GGA-PBEsol predicts that Au2TiIn [Fm-3m] has a modulus of rigidity of 23 GPa and a Young's modulus E of 66 GPa.

HSE06 hybrid DFT predicts that Ag2 Mg1 Si1 Te4 [I$\bar{4}$2m, #121] has a calculated direct band gap of 1.39 eV.

an optimally tuned hybrid (PBE-based, with a spin-orbit correction) gives monoclinic Ag$_2$TeS$_3$ [Cc, no. 9] a calculated E$_g$^dir − E$_g$ (optimally tuned hybrid) of 0.00 eV.

HSE06 hybrid DFT gives triclinic barium germanate (BaGeO$_3$) [P$\bar{1}$, no. 2] a calculated direct band gap of 5.14 eV.

r2SCAN meta-GGA gives orthorhombic LaZrO$_2$N [Pnma, no. 62] a heat of formation of -3.0 eV/atom.

r2SCANh, of the electrons alone, at long wavelengths gives orthorhombic LaTa$_3$O$_9$ [Pnma, no. 62] a Δn of 0.113 and a refr. index of 2.206.

r2SCAN+rVV10 predicts that the (101) surface plane of monoclinic potassium trifluoromethoxide (KCOF$_3$) [P2$_1$/c, no. 14] has a surface energy γ of 0.3 J/m^2.

r2SCAN meta-GGA predicts that cubic PaBe$_{13}$ [Fm$\bar{3}$c, no. 226] has an ω$_{max}$(Γ) without LO-TO splitting of 710 cm⁻¹, a frequency of the lowest-lying optical mode of 116 cm⁻¹ and a r.m.s. frequency √⟨ω²⟩ of the vibrational modes of 504 cm⁻¹.

r2SCAN+rVV10 gives the (001) surface plane of orthorhombic Y$_3$AuO [Pnma, no. 62] a surface energy γ of 1.5 J/m^2.

r2SCAN meta-GGA gives rhombohedral Zn$_2$TeSe [R3m, no. 160] a mass per unit volume of 5.46 g/cc, an E$_{compound}$ − E$_{competing}$ phases of 31 meV atom⁻¹ and a crystal binding energy relative to isolated atoms of 2.61 eV/atom.

r2SCAN meta-GGA predicts that tetragonal Ti$_3$BiTe [P4/nmm, no. 129] has a calculated energy gap of 0.0 eV.

Boltzmann equation in PET-MAD, on a structure that the potential relaxed and DFT didn't gives orthorhombic magnesium silicon nitride (MgSiN$_2$) [Pna2$_1$, no. 33] (temperature: 300) a Tr(κ$_L$)/3 at 300 K (BTE, ML interatomic potential) of 48.57 W m-1 K-1, a κ$_L$ along the highest-κ$_L$ direction (BTE, MLIP, 300 K) of 49.89 W m-1 K-1, a smallest eigenvalue of κ$_{lat}$ (ML potential, phonon BTE, T = 300 K) of 46.32 W m-1 K-1, a ratio of maximum to minimum directional lattice thermal conductivity at 300 K from the Boltzmann transport equation with a machine learning interatomic potential of 1.08, an isotropic average of κ$_l$ at 300 K in the absence of isotopic disorder (MLFF-based Boltzmann transport calculation) of 50.63 W m-1 K-1 and a mean relative phonon linewidth at 300 K (BTE, machine-learning potential) of 0.46 %.

HSE06 hybrid DFT gives Ag3Bi7S12 [C2/m] a calculated energy gap of 1.1 eV.

HSE06 hybrid DFT predicts that Ho2SiI2 [R-3m] has a heat of formation of -1.3 eV/atom.

r2SCAN+rVV10 gives Y4Te7 [C2/m] a bulk modulus B of 43 GPa.

r2SCAN meta-GGA predicts that trigonal Sc$_3$GeN$_2$ [P$\bar{3}$m1, no. 164] has a heat of formation of -1.7 eV/atom.

Boltzmann equation in r2SCAN+rVV10 predicts that rhombohedral MgZnTeSe [R3m, no. 160] has a fraction of the phonon thermal conductivity carried by interband tunneling at 300 K (r2SCAN BTE) of 0.50 %, a lattice thermal conductivity anisotropy ratio κ$_{max}$/κ$_{min}$ at 300 K (BTE, r2SCAN) of 1.37, a κ$_{lat}$ along the lowest-conductivity axis (T = 300 K, BTE, r²SCAN) of 11.01 W m-1 K-1, an average relative linewidth ⟨Γ/ω⟩ at 300 K from the r2SCAN phonon Boltzmann equation of 0.87 % and a r2SCAN BTE lattice thermal conductivity at 300 K, averaged over x, y and z of 13.69 W m-1 K-1.

r2SCAN meta-GGA predicts that orthorhombic Ti$_3$Co$_3$Ga [Cmcm, no. 63] has a total magnetic moment per atom of 0.0 μB/atom.

r2SCAN meta-GGA gives SrSb [P-62m] (remark: without scattering by electrons) a κ$_L$ along a at 300 K (BTE, r2SCAN) of 2.45 W m-1 K-1, a b-axis κ$_l$ at T = 300 K obtained by solving the BTE with the r²SCAN functional of 2.45 W m-1 K-1, a κ$_L$ along c at 300 K (r2SCAN-BTE) of 2.74 W m-1 K-1, a direction-averaged phonon thermal conductivity of the isotopically pure crystal at 300 K from the Boltzmann transport equation with r2SCAN of 2.55 W m-1 K-1 and a largest principal value of the r2SCAN BTE lattice thermal conductivity tensor at 300 K of 2.74 W m-1 K-1.

r2SCAN meta-GGA gives the (001) surface plane of tetragonal Ba$_2$PdGa$_7$ [P$\bar{4}$m2, no. 115] a surface energy γ of 0.8 J/m^2.

r2SCAN meta-GGA predicts that the (11$\bar{2}$0) surface plane of hexagonal TbHTe [P$\bar{6}$m2, no. 187] has a surface energy γ of 0.9 J/m^2.

r2SCAN meta-GGA gives the (111) surface plane of cubic Pd$_6$Ag$_2$S [Fm$\bar{3}$m, no. 225] a surface energy γ of 1.2 J/m^2.

Boltzmann equation in r2SCAN+U gives cubic calcium copper titanate (CaCu$_3$Ti$_4$O$_{12}$) [Im$\bar{3}$, no. 204] an average phonon linewidth-to-frequency ratio at 300 K from the Boltzmann transport equation with r2SCAN+U of 2.47 %.

r2SCAN+rVV10 predicts that BaYAgSe3 [Cmcm] has a modulus of rigidity of 27 GPa and a Young's modulus E of 69 GPa.

r2SCAN meta-GGA gives tetragonal MgCdGe$_2$P$_4$ [I$\bar{4}$, no. 82] a total magnetic moment per atom of 0.0 μB/atom.

phonons at Γ and the response to a field (r2SCAN+rVV10) predicts that tetragonal MgZn$_4$Te$_5$ [I$\bar{4}$, no. 82] (temperature: 900, bands: hse06, carriers: electrons, doping: 19) has a zero-frequency dielectric constant ε(0) given to AMSET of 9.6 and an effective energy of the polar optical phonons of 27 meV.

r2SCAN meta-GGA gives monoclinic Cu$_2$Al$_2$TeSe$_3$ [C2, no. 5] a total magnetic moment per atom of 0.0 μB/atom.

r2SCAN+U predicts that the (010) surface plane of orthorhombic NaCu$_3$O$_2$ [Ibam, no. 72] has a surface energy γ of 0.4 J/m^2.

r2SCAN+rVV10 predicts that cubic Zn$_4$Se$_3$S [P$\bar{4}$3m, no. 215] has a heat of formation of -0.9 eV/atom.

r2SCAN+rVV10 predicts that orthorhombic CrPt$_5$ [Cmmm, no. 65] has a V/N of 15 Å^3/atom.

r2SCAN meta-GGA predicts that the (210) surface plane of monoclinic Ru$_2$GeP [P2$_1$/c, no. 14] has a surface energy γ of 1.8 J/m^2.

r2SCAN meta-GGA gives the (01-18) surface of NbMo6 [R-3m] a surface energy γ of 3.3 J/m^2.